Calculated properties

[r²SCAN] amorphous InZnO_x (In/Zn = 1/3), In atom (bonded to 5 O; 3.80 Å from the defect) at an O vacancy (charge +2; the missing O was bonded to 4 Zn; nearest metals Zn at 2.4 Å, Zn at 2.5 Å, Zn at 2.5 Å, Zn at 2.6 Å and Zn at 2.8 Å) (remark: not checked against measurements; a learned potential made the glass; without the cell's charged background, about 0.2 eV higher per unit of positive charge; with the core hole its sign may differ): initial-state contribution to the In 1s binding energy shift from the average over In atoms in the defect-free film = 0.25 eV, In 1s BE shift (initial state only, same atom, defective minus pristine) = 0.12 eV
[PBE0-D3(BJ)] gas-phase reaction Ag(NMe2) → AgH + MeN=CH2 (remark: not checked against measurements): ΔH‡ (298 K), one step = 147.0 kJ/mol, ΔS‡ (298 K, 1 bar), one step = 8 J/(mol K)
[HSE06 on r2SCAN geometries] non-crystalline In–Ga–Zn oxide with [In]:[Ga]:[Zn] = 2:1:1, H atom (of a hydroxyl; nearest O at 0.980 and 1.97 Å; its O has Ga at 2.03 Å (which has 5 O), In at 2.30 Å (4 O)) at interstitial H (charge -1; as a hydroxyl; nearest metals Ga at 2.4 Å, Ga at 2.7 Å, In at 2.7 Å, Ga at 2.8 Å and Ga at 3.1 Å) (remark: such values missed their lab check, which had only other elements; a learned potential made the glass; the structure isn't a minimum in HSE06; it may ionize in a larger cell; metals trap two of the electrons, and in HSE06 such forms are almost never as stable as charge +1): C_Q (e²qQ/h) of ²H = 0.252 MHz, EFG tensor asymmetry = 0.05
[LAK + Landauer transport] Ni substituting for Ru at the Σ3 (112)[1-10] symmetric tilt grain boundary in CsCl-type RuAl, 4.59 solute atoms per nm² (remark: the same calculation in r2SCAN missed its lab check on pure metals' clean boundaries; the solute hardly binds there; the solute's site lies off the boundary plane; the solute changed the boundary's structure; may not be converged): solute-induced increase in specific grain boundary resistance = 0.449 fΩ m², RA product = 1.15 fΩ m², mean electron reflection probability = 61.0 %, ballistic Landauer conductance per unit area = 0.5325 ×10¹⁵ S/m²
[HSE06 ΔSCF on r2SCAN+rVV10 geometries] bare AlN(10-10), Mo atom (in ClMoO2; bonded to 2 O and Cl, and to N of the surface) of the adsorbed product of the step MoO2Cl2 → MoO2Cl* + Cl*, coverage 1.08 per nm² (remark: its lab check passed, but had no case like this; its calibration, in a metal, may not carry over; the product may have lower forms; less sure, as electrons probably drifted into a level that the hole pulls down; functionals disagree widely; less sure for a transition metal in a compound): Mo 3d5/2 binding energy (referenced to the vacuum level of the adsorbate-free surface, calibrated to one measured line) = 237.26 eV
[HSE06 ΔSCF on r2SCAN+rVV10 geometries] amorphous HfO2 with 6.7 OH per nm², surface O atom (bonded to 2 Hf; accepting an H bond from N; 1.4 Å below the adsorbate-free surface's top heavy atom) beside reacted Zr(NMe2)4 (turned into C8H25N4Zr (with H from the slab, on Hf and O)), coverage 0.84 per nm² (remark: its lab check passed, but had no case like this; one small patch, and a learned potential made the glass; other products may be lower): O 1s binding energy (referenced to the vacuum level of the adsorbate-free surface, calibrated to one measured line) = 534.20 eV, O 1s core-level shift with respect to the substrate line = -0.15 eV
[r²SCAN] amorphous InZnO_x (In/Zn = 1/2), In atom (neighbours O at 2.06, 2.08, 2.17, 2.20 and 2.23 Å; nearest metal Zn at 2.90 Å), defect-free, quenched sample 2 (remark: not checked against measurements; a learned potential made the glass): initial-state contribution to the In 1s binding energy shift from the average over In atoms in the defect-free film = 0.23 eV
[r2SCAN+rVV10 on rescaled rev-vdW-DF2 geometries] W in place of one Si atom 5.4 Å below the Si-terminated C49-TiSi2(021) surface, axes a < c < b (remark: the same calculation in rev-vdW-DF2 missed its lab check on pure metals; the real surface would probably be partly covered by its own adatoms): substitution energy of W for Si relative to bulk W and bulk Si = 1.94 eV
[r2SCAN+rVV10] imidazole adsorbed on hydroxylated anatase TiO2(001), with 4.7 terminal OH per nm², coverage 0.78 per nm², intact (remark: not checked against measurements; the real surface's reconstruction is left out): adsorption energy, defined as E(adsorbate/surface) − E(surface) − E(free adsorbate) = -1.19 eV
[HSE06 + Boltzmann transport with a constant mean free path] SrNi4Sn2 (I4/mcm), r2SCAN structure (remark: the same calculation in r2SCAN missed its lab check): ordinary Hall coefficient R0 at 295 K in a weak field parallel to a (negative for electron-like carriers) = -0.433 ×10⁻¹⁰ m³/C, low-field ordinary Hall coefficient RH at 295 K for B ∥ c = -1.57 ×10⁻¹⁰ m³/C, direction-averaged initial slope dρ_H/dB of the ordinary Hall resistivity at 295 K (negative if electron-like) = -0.812 ×10⁻¹⁰ m³/C
[ωB97M-V//ωB97X-D3(BJ)] gaseous WOI2⁺, cation of: diiodooxotungsten: ground-state multiplicity = 2
[rev-vdW-DF2 with HSE06 band edges] ordered Ga0.125Al0.875N (Cm), Cr interstitial defect (Cr_i), an ordered alloy, with the pure elements as reservoirs (remark: a lower state may be missing; an unsure finite-size correction; not checked against measurements): formation energy with the Fermi level at midgap = 6.33 eV, defect charge state q (EF at midgap) = 2 e
[r2SCAN on r2SCAN+rVV10 geometries] clean TiN(100) slab, surface Ti atom (bonded to 5 N, and to C of the adsorbate; level with the adsorbate-free surface's top heavy atom) beside intact adsorbed MeCHO, coverage 0.86 per nm²: Bader charge on Ti in the ground state = 1.89 e, Bader charge on Ti in the core-hole state, including the charge of the hole = 1.51 e
[ωB97M-V without VV10//ωB97X-D3(BJ)] gaseous P(OEt), name: ethoxophosphorus: dipole moment = 1.95 D
[HSE] model 2 of the a-SiO2/a-InGaZnO4 interface with a nearby oxygen vacancy, 2.1 Å into the amorphous InGaZnO4 from interface 2, at a site bonded to 1 Ga + 2 In + 1 Zn (remark: one site in one model; a metastable level; the glass itself may hold the carrier; a charge may be bound only by the small cell; this method missed its lab check): (+1/0) charge transition level above the VBM of amorphous InGaZnO4 = 2.60 eV, (+1/0) charge transition level below the CBM of amorphous InGaZnO4 = 0.02 eV, (+1/0) charge transition level above the VBM of amorphous SiO2 = 3.34 eV, (+1/0) charge transition level below the CBM of amorphous SiO2 = 4.13 eV
[harmonic transition-state theory on rev-vdW-DF2] Ta(CH3O)2(NH3)(ads) → Ta(CH3O)2(ads) + NH3(ads) on ε-TaN(10-11) (N termination) (remark: this method missed its lab check on barriers; the barrier may be too low, as DFT didn't follow the whole path): log10 kf(200 °C) in s⁻¹ = 8.9, log10 kf(300 °C) in s⁻¹ = 9.7, log10 kf(400 °C) in s⁻¹ = 10.2, log10 of the reverse rate constant in s⁻¹ at 300 °C, per site at unit coverages = 3.3
[HSE06 on r2SCAN+rVV10 geometries] antipolar Pbca-Hf0.5Zr0.5O2 with 6.25% of the host cations replaced by lanthanum and 1.56% of the oxygen sites left vacant to compensate, stress-free, one quasi-random Hf15Zr15La2O63 cell (remark: not checked against measurements): computed electronic band gap (counting any defect levels) = 5.13 eV
[ωB97X-D3(BJ)] gaseous Ta(vinyl)F4, name: tetrafluoro(vinyl)tantalum: Ta–C interatomic distance (central atom to ligand) = 2.118 Å, distance from the Ta centre to the nearest ligand F atom = 1.861 Å, longest Ta(center)–F(ligand) distance = 1.885 Å, smallest C–Ta–F valence angle = 88 °, maximum C-Ta-F angle = 116 °, smallest angle subtended at tantalum by two bonded fluorine atoms = 91 °
[harmonic transition-state theory on RPBE//rev-vdW-DF2] elementary step RhCl* → Rh* + Cl* on the (110) surface of RhAl with mixed Al/Rh termination: log10 kf(200 °C) in s⁻¹ = 11.4, log10 kf(300 °C) in s⁻¹ = 11.6, log10 kf(400 °C) in s⁻¹ = 11.7, log10 of the reverse rate constant in s⁻¹ at 300 °C, per site at unit coverages = 11.0
[r2SCAN+rVV10] antipolar Pbca-ZrO2 with 12.5% of the host cations replaced by bismuth and 3.12% of the oxygen sites left vacant to compensate, stress-free, one quasi-random Zr28Bi4O62 cell: mean Bader net atomic charge on bismuth = 1.98 e, mean Bader net atomic charge on zirconium = 2.68 e, mean Bader net atomic charge on oxygen = -1.34 e
[r2SCAN+rVV10] K adatom on a free-standing 1T-ZrS2 monolayer containing a single top-layer S vacancy, at the transition state for passing through: z − z_mid, with z_mid the mid-plane of the sheet = -0.83 Å, net Bader charge of K = 0.79 e, minimum K–S separation = 2.80 Å, minimum K–Zr separation = 3.60 Å, deformation energy of the sheet = 3.94 eV
[r2SCAN+rVV10] otherwise H-covered 4H-SiC(0001) with bilayer steps, reaction SiHCl(g) → SiHCl* (addition to dangling bonds; one Si atom bonds to the bare site) at a bare C atom at a step's edge, a neighbouring C bears H, 2.62 nm² cell: Si-C internuclear distance across the new bond in the optimized product structure = 1.90 Å
[ωB97M-V with measured sublimation enthalpies] the reaction MoO2(acac)2(g) + 6 SiH(CH3)3(g) → Mo(s) + 6 Si(CH3)3(OH)(g) + 5/2 CHCCCH(g) + 9/2 H2(g), acac: acetylacetonate (remark: this method missed its lab check): enthalpy of reaction at 298 K = 3.94 eV
[RPBE//rev-vdW-DF2] surface-bound SiBr2I2 on silicon-terminated tetragonal MoSi2(112) (remark: the same calculation in rev-vdW-DF2 missed its lab check on binding energies; an adsorbate has partly split): adsorption free energy in the harmonic approximation at 200 °C and 10 Pa = 0.69 eV, adsorption free energy in the harmonic approximation at 300 °C and 10 Pa = 0.94 eV, adsorption free energy in the harmonic approximation at 400 °C and 10 Pa = 1.19 eV
[LC-ωPBE-D3(BJ)/SMD//B3LYP-D4 with no outer waters and a literature proton hydration energy] dissociation of aqueous [MoOF4(HF)] into H⁺ and [MoOF5]⁻ (remark: the same calculation in ωB97M-V/SMD missed its lab check; the method's mean absolute error on like measurements is 4.1 log units): acid ionization constant (pK_a) at 25 °C = -11.0
[a collision-limit estimate on CCSD(T)//PBE0-D3(BJ)] gas-phase reaction Ir(MeCp)(CO)2 → Ir(CO)2 + MeCp (remark: not checked against measurements; spin-orbit coupling is treated only roughly): maximum possible log10 k∞ at 200 °C, k∞ in s⁻¹ = -24.4, maximum possible log10 k∞ at 300 °C, k∞ in s⁻¹ = -16.8, maximum possible log10 k∞ at 400 °C, k∞ in s⁻¹ = -11.5
[PBE0-D3(BJ)//ωB97X-D3(BJ)] gaseous BBr3, name: boron tribromide: VIE = 10.21 eV, adiabatic ionization energy = 10.20 eV
[LDA] tetragonal (P42/nmc) ZrO2 with Mg on 3.12% of the cation sites and Ta on 6.25% of the cation sites, stress-free, one quasi-random Zr29Ta2MgO64 cell (remark: not checked against measurements): shortest edge length of the pseudo-cubic unit cell = 5.023 Å, bpc (apc ≤ bpc ≤ cpc) = 5.025 Å, pseudocubic long-axis length = 5.106 Å
[r2SCAN-D4//ωB97X-D3(BJ)] gas-phase ion-pair formation e⁻ + PH2(iPr) → PH(iPr)⁺ (rearranged) + H⁻ + e⁻ (remark: not checked against measurements): thermochemical threshold at 0 K = 10.43 eV
[optB88-vdW//rev-vdW-DF2] CH3I on the Ru/Si-terminated CsCl-type RuSi(110) surface (remark: the same calculation in rev-vdW-DF2 missed its lab check on binding energies): adsorption free energy in the harmonic approximation at 200 °C and 10 Pa = 0.31 eV, adsorption free energy in the harmonic approximation at 300 °C and 10 Pa = 0.53 eV, adsorption free energy in the harmonic approximation at 400 °C and 10 Pa = 0.75 eV
[PBE0-D3(BJ)//ωB97X-D3(BJ)] gaseous VMe2⁻, quintet, anion of: dimethylvanadium (remark: the triplet is spin-contaminated, so the true gap may differ much): triplet–quintet electronic energy gap, E(triplet) − E(quintet) = 0.33 eV
[r2SCAN-D4//PBE0-D3(BJ)] gas-phase reaction SiI4 + NH3 → SiI3(NH2) + HI: enthalpy of reaction at 298 K = 9.7 kJ/mol